Relaxed structures from a DFT study of Ni on Ga's site at the P core of the perfect 60° dislocation in GaP (F-43m)

They can include metastable forms and reference structures, such as a clean host or a free molecule. Learned potentials proposed many of the starting structures, and made any amorphous part.

The defect in the dipole's cell (Ga287NiP288, charge -1), relaxed in r2SCAN:
576
Lattice="18.2202 -18.9769 -0.8794 21.7806 18.9769 0.4988 0 0 15.4207" pbc="T T T"
P 23.847 -0.411 -0.216
P 22.123 -3.563 0.012
Ga 17.604 -2.775 -0.003
Ga 24.335 -2.754 0.014
P 20.071 -6.722 0.15
Ga 22.286 -5.931 0.133
P 15.459 -3.61 0.081
P 19.855 -16.211 0.185
Ga 15.507 -15.418 0.239
Ga 22.144 -15.411 0.184
P 22.304 -13.038 0.215
Ga 17.872 -12.25 0.24
Ga 24.58 -12.275 0.238
P 17.912 -9.891 0.244
P 24.626 -9.877 0.219
Ga 20.127 -9.087 0.204
P 26.883 -6.643 0.198
Ga 15.641 -5.942 0.202
P 29.168 -3.288 0.181
P 15.656 -13.061 0.297
Ga 26.881 -9.069 0.262
Ga 29.136 -5.754 0.26
Ga 11.402 -2.518 0.344
Ga 13.536 -9.122 0.355
P 13.483 -6.803 0.358
P 11.334 -9.892 0.477
Ga 31.623 -2.631 0.469
Ga 9.187 -5.972 0.576
P 38.897 -0.421 0.629
P 6.955 -6.71 0.678
P 9.286 -3.643 0.667
P 32.25 -0.308 0.701
Ga 34.563 0.428 0.661
Ga 5.008 -2.748 0.823
P 35.063 2.761 0.799
Ga 33.122 6.775 0.918
P 5.608 -0.432 0.986
Ga 7.992 0.33 0.992
Ga 1.179 0.421 1.005
Ga 30.905 3.817 0.96
P 30.897 6.112 1.017
P 8.522 2.658 1.083
P 28.747 3.01 1.116
Ga 28.703 9.938 1.116
Ga 10.984 3.361 1.198
P 10.882 5.808 1.232
Ga 26.509 6.831 1.194
P 13.137 9.094 1.241
P 26.492 9.162 1.21
P 24.346 5.964 1.307
Ga 13.13 6.665 1.285
P 19.874 9.075 1.331
Ga 15.391 9.879 1.307
Ga 22.089 9.883 1.304
P 22.153 12.246 1.33
P 15.456 12.274 1.311
Ga 24.371 13.067 1.289
P 13.773 -0.619 1.435
P 15.599 2.7 1.417
Ga 17.806 3.517 1.449
Ga 24.46 3.61 1.367
P 17.684 5.9 1.364
Ga 19.899 6.703 1.358
Ga 17.727 13.037 1.35
P 17.923 15.406 1.408
P 24.552 15.424 1.362
Ga 20.21 16.213 1.414
P 22.313 2.758 1.458
Ga 15.909 0.319 1.559
P 20.524 -0.421 1.693
P 27.158 -0.334 1.709
Ga 22.688 0.409 1.673
P 18.759 -3.574 1.945
Ga 20.941 -2.768 1.91
P 25.575 -3.508 1.986
Ga 14.369 -2.824 2.038
Ga 27.828 -2.651 2.037
Ga 29.068 0.876 1.962
Ga 18.791 -15.407 2.12
Ga 21.2 -12.246 2.143
P 21.248 -9.874 2.134
Ga 23.489 -9.088 2.137
P 16.75 -6.743 2.131
P 23.452 -6.705 2.076
Ga 18.938 -5.93 2.07
Ga 25.687 -5.893 2.103
P 16.543 -16.233 2.154
P 18.958 -13.044 2.161
Ga 14.603 -12.241 2.238
P 28 -9.904 2.213
Ga 16.815 -9.091 2.175
P 30.27 -6.609 2.218
P 12.261 -3.71 2.249
P 14.621 -9.905 2.268
Ga 12.382 -6.012 2.289
Ga 10.228 -9.131 2.416
Ga 32.56 -5.882 2.353
P 32.717 -3.493 2.403
P 10.207 -6.825 2.473
Ga 35.066 -2.751 2.462
Ga 5.867 -5.952 2.626
Ga 8.189 -2.947 2.626
P 35.576 -0.415 2.577
Ga 37.867 0.402 2.565
P 5.971 -3.617 2.722
Ga 31.361 0.696 2.669
Ga 34.1 3.648 2.745
P 34.177 5.976 2.824
P 2.247 -0.402 2.907
Ga 4.56 0.404 2.919
P 31.898 2.968 2.857
P 8.816 -0.688 2.966
P 5.027 2.749 2.98
Ga 7.386 3.47 3.011
P 7.475 5.872 3.05
Ga 29.805 6.849 2.964
P 29.779 9.158 3.021
Ga 27.647 3.77 3.064
P 27.611 6.081 3.104
Ga 9.759 6.639 3.134
Ga 12.013 9.928 3.148
P 12.181 2.606 3.206
P 14.304 5.881 3.239
Ga 23.226 6.741 3.237
P 16.521 9.078 3.242
P 23.193 9.096 3.222
Ga 25.388 9.92 3.151
P 25.433 12.261 3.196
Ga 12.661 0.223 3.288
P 25.569 2.811 3.3
Ga 14.409 3.48 3.309
P 21.036 5.921 3.289
Ga 16.538 6.69 3.278
Ga 18.76 9.866 3.258
P 18.83 12.24 3.274
Ga 21.072 13.042 3.267
P 21.274 15.406 3.328
Ga 23.526 16.239 3.303
P 18.992 2.744 3.399
Ga 21.176 3.557 3.371
P 17.157 -0.435 3.559
P 23.847 -0.41 3.64
Ga 19.333 0.386 3.57
Ga 25.976 0.485 3.591
P 22.122 -3.561 3.867
Ga 17.621 -2.763 3.854
Ga 24.335 -2.753 3.87
P 19.864 -16.213 4.034
Ga 22.156 -15.418 4.031
P 20.072 -6.722 4.004
Ga 22.287 -5.929 3.987
P 15.489 -3.629 3.959
P 29.168 -3.289 4.036
Ga 15.505 -15.418 4.092
P 22.307 -13.043 4.068
Ga 24.582 -12.284 4.091
Ga 17.871 -12.248 4.093
P 17.912 -9.889 4.098
P 24.628 -9.882 4.073
Ga 20.127 -9.086 4.058
Ga 26.881 -9.07 4.121
P 26.883 -6.644 4.055
Ga 15.647 -5.964 4.068
Ga 29.135 -5.755 4.116
P 10.706 -0.673 4.107
P 15.655 -13.062 4.15
Ga 13.531 -9.115 4.206
P 13.477 -6.792 4.203
Ga 11.225 -2.95 4.203
P 11.329 -9.881 4.323
Ga 31.622 -2.631 4.323
Ga 9.117 -6.111 4.431
P 6.894 -6.774 4.536
P 9.111 -3.823 4.538
P 38.912 -0.422 4.476
Ga 34.558 0.428 4.513
P 32.246 -0.308 4.554
Ga 5.012 -2.745 4.676
P 35.061 2.761 4.652
Ga 1.204 0.417 4.842
Ga 30.905 3.82 4.814
Ga 33.12 6.783 4.769
P 5.561 -0.429 4.866
Ga 7.919 0.321 4.877
P 30.896 6.115 4.869
P 8.51 2.647 4.959
P 28.748 3.011 4.97
Ga 26.497 6.812 5.049
Ga 28.673 9.89 4.971
Ga 10.942 3.312 5.098
P 10.889 5.774 5.08
Ga 13.133 6.653 5.145
P 13.137 9.085 5.095
P 26.467 9.136 5.065
Ga 24.376 13.069 5.14
Ga 24.456 3.602 5.222
P 17.693 5.912 5.221
P 24.336 5.953 5.161
Ga 19.908 6.71 5.213
P 19.878 9.08 5.185
Ga 15.391 9.875 5.161
Ga 22.094 9.886 5.157
P 22.158 12.248 5.183
P 15.455 12.271 5.165
Ga 17.727 13.035 5.204
P 24.557 15.424 5.214
P 15.622 2.721 5.285
P 22.308 2.754 5.313
Ga 17.831 3.537 5.306
P 17.925 15.405 5.262
Ga 20.215 16.214 5.265
P 13.864 -0.515 5.391
P 20.51 -0.422 5.542
Ga 16.013 0.359 5.464
Ga 22.679 0.406 5.524
P 27.159 -0.333 5.563
P 18.763 -3.573 5.802
P 25.576 -3.507 5.84
Ga 20.945 -2.767 5.767
Ga 29.069 0.877 5.819
P 23.453 -6.705 5.929
Ga 18.941 -5.931 5.925
Ga 14.358 -2.811 5.85
Ga 27.829 -2.651 5.892
P 16.542 -16.234 6.004
Ga 18.789 -15.407 5.965
P 18.957 -13.045 6.011
Ga 21.199 -12.245 5.993
P 21.248 -9.874 5.986
Ga 16.817 -9.099 6.033
Ga 23.489 -9.088 5.988
P 16.755 -6.751 5.994
Ga 25.687 -5.892 5.958
Ga 14.603 -12.242 6.091
P 14.62 -9.906 6.117
P 28.002 -9.921 6.065
P 30.269 -6.615 6.072
Ga 12.384 -6.037 6.15
P 12.266 -3.722 6.135
Ga 32.558 -5.885 6.208
Ga 10.231 -9.149 6.277
P 10.206 -6.845 6.335
P 32.716 -3.495 6.257
Ga 35.065 -2.752 6.313
P 35.573 -0.415 6.425
Ga 37.862 0.402 6.406
Ga 5.853 -5.964 6.488
Ga 8.16 -2.965 6.511
Ga 31.362 0.697 6.524
P 5.945 -3.626 6.587
Ga 34.101 3.649 6.598
P 31.899 2.969 6.71
P 34.176 5.976 6.674
P 2.226 -0.401 6.771
Ga 4.529 0.409 6.79
P 5.02 2.75 6.84
Ga 29.804 6.842 6.821
P 8.788 -0.7 6.857
Ga 7.378 3.471 6.885
Ga 27.646 3.766 6.919
P 7.473 5.87 6.909
P 29.777 9.149 6.876
P 27.609 6.076 6.959
Ga 9.764 6.615 6.992
Ga 12.013 9.921 7.004
Ga 25.381 9.913 7.008
P 12.177 2.606 7.09
P 14.304 5.882 7.1
P 21.035 5.922 7.147
Ga 16.54 6.691 7.137
Ga 23.225 6.738 7.094
P 16.521 9.078 7.098
P 23.187 9.093 7.079
Ga 18.76 9.866 7.113
P 18.83 12.239 7.128
P 25.421 12.254 7.055
Ga 21.072 13.042 7.12
Ga 12.642 0.24 7.228
P 25.568 2.808 7.155
Ga 14.414 3.486 7.179
Ga 21.179 3.559 7.229
P 21.272 15.405 7.182
Ga 23.524 16.238 7.157
P 18.995 2.747 7.26
P 17.183 -0.43 7.449
Ga 19.357 0.39 7.441
Ga 25.973 0.483 7.444
P 23.843 -0.411 7.493
P 22.126 -3.563 7.721
Ga 17.622 -2.769 7.709
Ga 24.337 -2.753 7.725
Ga 22.289 -5.932 7.842
P 15.473 -3.608 7.797
P 19.85 -16.211 7.885
Ga 15.507 -15.42 7.946
Ga 22.138 -15.405 7.881
P 22.302 -13.035 7.92
Ga 17.873 -12.255 7.948
Ga 24.578 -12.274 7.945
P 24.627 -9.876 7.926
Ga 20.128 -9.09 7.913
P 20.074 -6.724 7.859
P 26.884 -6.647 7.907
Ga 15.644 -5.955 7.918
P 29.169 -3.29 7.89
P 15.655 -13.063 8.004
P 17.914 -9.897 7.953
Ga 26.883 -9.075 7.973
Ga 29.136 -5.757 7.97
P 10.678 -0.678 8.001
Ga 13.536 -9.13 8.06
P 13.482 -6.807 8.058
Ga 11.2 -2.948 8.079
P 11.333 -9.897 8.181
Ga 31.624 -2.631 8.178
Ga 9.113 -6.128 8.292
P 38.882 -0.422 8.326
P 6.889 -6.784 8.393
P 9.1 -3.838 8.408
P 32.251 -0.308 8.409
Ga 34.564 0.428 8.368
Ga 4.99 -2.747 8.538
P 35.062 2.763 8.507
Ga 33.123 6.77 8.625
P 5.533 -0.43 8.733
Ga 1.155 0.423 8.685
Ga 30.905 3.814 8.669
P 30.897 6.109 8.725
Ga 7.903 0.309 8.771
P 8.495 2.637 8.832
P 28.748 3.006 8.825
Ga 28.671 9.881 8.826
P 10.886 5.762 8.947
Ga 26.496 6.808 8.904
P 26.464 9.132 8.921
Ga 10.932 3.296 8.997
P 24.335 5.951 9.018
Ga 13.129 6.65 9.009
P 13.134 9.082 8.952
P 19.873 9.077 9.042
Ga 15.389 9.873 9.019
Ga 22.089 9.883 9.014
P 22.15 12.245 9.04
P 15.453 12.269 9.02
Ga 24.367 13.064 8.998
Ga 24.456 3.601 9.078
P 17.689 5.909 9.079
Ga 19.904 6.708 9.071
Ga 17.725 13.033 9.058
P 17.919 15.403 9.115
P 24.541 15.419 9.074
Ga 20.206 16.21 9.116
P 15.611 2.718 9.153
P 22.309 2.753 9.171
Ga 17.824 3.534 9.167
P 13.839 -0.517 9.304
Ga 16.001 0.355 9.343
P 20.519 -0.422 9.408
P 27.158 -0.336 9.417
Ga 22.685 0.405 9.383
Ga 20.947 -2.768 9.62
P 18.766 -3.574 9.655
P 25.576 -3.509 9.695
Ga 14.368 -2.817 9.719
Ga 27.829 -2.652 9.746
Ga 29.07 0.872 9.67
Ga 18.789 -15.41 9.825
P 21.249 -9.875 9.843
Ga 23.489 -9.088 9.844
P 16.756 -6.752 9.84
P 23.453 -6.706 9.785
Ga 18.942 -5.933 9.779
Ga 25.688 -5.894 9.811
P 16.542 -16.235 9.861
P 18.958 -13.047 9.869
Ga 14.604 -12.245 9.947
Ga 21.199 -12.246 9.851
P 28.001 -9.917 9.919
Ga 16.818 -9.1 9.884
P 30.269 -6.613 9.927
P 14.622 -9.908 9.976
Ga 12.389 -6.063 10.004
P 12.278 -3.748 9.973
Ga 10.233 -9.165 10.133
Ga 32.558 -5.884 10.063
P 32.717 -3.494 10.113
P 10.208 -6.864 10.188
Ga 35.066 -2.752 10.17
Ga 5.85 -5.972 10.344
P 35.575 -0.415 10.285
Ga 37.865 0.401 10.272
P 5.937 -3.633 10.442
Ga 8.153 -2.981 10.384
Ga 31.363 0.696 10.379
Ga 34.101 3.647 10.456
P 34.176 5.975 10.535
P 2.162 -0.4 10.609
Ga 4.425 0.43 10.601
P 31.898 2.968 10.568
P 4.992 2.756 10.685
Ga 7.35 3.487 10.744
Ga 29.804 6.835 10.676
P 29.776 9.141 10.731
P 8.718 -0.698 10.794
Ga 27.647 3.762 10.775
P 7.465 5.882 10.759
P 27.608 6.072 10.814
Ga 9.76 6.618 10.855
Ga 23.223 6.736 10.949
P 23.185 9.091 10.934
Ga 12.011 9.923 10.861
Ga 25.379 9.91 10.864
P 25.417 12.251 10.91
P 12.16 2.586 10.992
P 25.568 2.805 11.011
P 14.295 5.878 10.961
P 21.033 5.92 11.003
Ga 16.533 6.687 10.996
P 16.517 9.075 10.955
Ga 18.756 9.863 10.97
P 18.824 12.236 10.984
Ga 21.065 13.038 10.977
P 21.257 15.401 11.037
Ga 23.503 16.233 11.011
P 18.99 2.746 11.119
Ga 14.4 3.48 11.057
Ga 21.174 3.556 11.085
Ga 12.772 0.258 11.245
P 17.172 -0.428 11.319
P 23.848 -0.413 11.349
Ga 19.345 0.389 11.298
Ga 25.977 0.481 11.3
P 15.491 -3.624 11.644
P 22.123 -3.564 11.578
Ga 17.624 -2.765 11.56
Ga 24.336 -2.756 11.579
P 19.851 -16.212 11.748
Ga 22.138 -15.412 11.745
P 20.073 -6.725 11.714
Ga 22.288 -5.932 11.697
P 29.168 -3.288 11.746
Ga 15.508 -15.42 11.803
P 22.303 -13.039 11.779
Ga 17.872 -12.253 11.804
Ga 24.578 -12.275 11.804
P 17.913 -9.893 11.808
P 24.626 -9.876 11.783
Ga 20.128 -9.089 11.769
Ga 26.882 -9.07 11.826
P 26.883 -6.644 11.762
Ga 15.65 -5.962 11.767
Ga 29.136 -5.755 11.825
P 10.72 -0.802 11.793
P 15.656 -13.063 11.861
Ga 13.535 -9.125 11.918
P 13.485 -6.802 11.921
P 11.332 -9.889 12.046
Ga 11.228 -3.09 11.957
Ga 31.624 -2.631 12.034
Ga 9.11 -6.163 12.146
P 6.882 -6.797 12.247
P 38.893 -0.422 12.194
Ga 34.563 0.427 12.225
P 9.093 -3.88 12.258
P 32.25 -0.308 12.265
Ga 4.973 -2.761 12.389
P 35.063 2.761 12.364
P 5.385 -0.418 12.53
Ga 30.905 3.818 12.527
Ga 33.122 6.777 12.485
Ga 1.174 0.421 12.567
Ga 7.625 0.362 12.585
P 30.897 6.113 12.584
P 8.449 2.634 12.664
P 28.748 3.01 12.683
Ga 28.667 9.871 12.68
P 10.876 5.76 12.8
Ga 26.494 6.804 12.759
P 13.133 9.083 12.807
P 26.46 9.126 12.776
Ga 10.945 3.272 12.941
Ga 24.455 3.599 12.933
P 17.688 5.909 12.935
P 24.334 5.948 12.873
Ga 13.117 6.649 12.871
Ga 19.902 6.707 12.926
P 19.873 9.076 12.897
Ga 15.387 9.873 12.875
Ga 22.089 9.881 12.87
P 22.147 12.243 12.896
P 15.453 12.27 12.876
Ga 17.724 13.034 12.916
Ga 24.363 13.061 12.854
P 24.526 15.417 12.927
P 15.598 2.722 13.021
P 22.308 2.751 13.025
Ga 17.806 3.531 13.023
P 17.92 15.404 12.973
Ga 20.207 16.212 12.979
Ga 15.944 0.346 13.208
Ga 22.686 0.403 13.236
P 13.796 -0.49 13.312
P 20.521 -0.424 13.258
P 27.16 -0.334 13.274
P 18.759 -3.576 13.512
Ga 14.362 -2.78 13.529
Ga 20.941 -2.77 13.476
Ga 29.07 0.876 13.529
P 23.452 -6.705 13.641
Ga 18.939 -5.932 13.633
P 25.576 -3.508 13.551
Ga 27.829 -2.651 13.602
P 16.542 -16.234 13.719
Ga 18.789 -15.408 13.685
P 18.957 -13.045 13.726
Ga 21.199 -12.246 13.708
P 21.248 -9.874 13.7
Ga 16.817 -9.096 13.741
Ga 23.489 -9.087 13.701
P 16.753 -6.749 13.699
Ga 25.687 -5.893 13.667
Ga 14.604 -12.243 13.803
P 14.621 -9.907 13.832
P 27.999 -9.907 13.773
P 30.269 -6.609 13.783
Ga 12.392 -6.034 13.869
Ga 32.559 -5.883 13.919
P 12.296 -3.728 13.881
Ga 10.232 -9.142 14
P 32.717 -3.493 13.969
Ga 35.066 -2.751 14.027
P 10.596 -0.1 13.95
P 10.216 -6.837 14.056
P 35.575 -0.415 14.142
Ga 37.864 0.402 14.131
Ga 5.842 -5.984 14.2
Ga 8.131 -3.013 14.221
Ga 31.363 0.696 14.236
P 5.921 -3.655 14.289
Ga 34.102 3.647 14.311
P 8.569 -0.719 14.388
P 31.899 2.968 14.423
P 34.178 5.974 14.39
P 2.206 -0.401 14.492
Ga 4.497 0.42 14.524
Ga 29.805 6.847 14.535
P 5.003 2.756 14.552
Ga 7.357 3.483 14.585
Ga 27.647 3.769 14.631
P 7.469 5.882 14.618
P 29.78 9.155 14.589
P 27.61 6.08 14.671
Ga 9.76 6.634 14.695
Ga 12.012 9.928 14.713
Ga 25.378 9.906 14.721
P 12.158 2.438 14.841
P 14.296 5.873 14.809
Ga 16.524 6.687 14.847
Ga 23.223 6.735 14.805
P 16.52 9.077 14.81
P 23.185 9.088 14.79
Ga 18.757 9.866 14.825
P 18.828 12.239 14.84
P 25.412 12.242 14.766
Ga 21.068 13.041 14.834
P 25.569 2.809 14.866
Ga 14.307 3.452 14.902
Ga 21.173 3.556 14.938
P 21.033 5.919 14.857
P 21.265 15.404 14.896
Ga 23.513 16.237 14.876
P 18.991 2.742 14.967
Ni 12.393 -0.484 15.071
P 17.191 -0.44 15.148
Ga 19.353 0.387 15.149
Ga 25.975 0.484 15.156
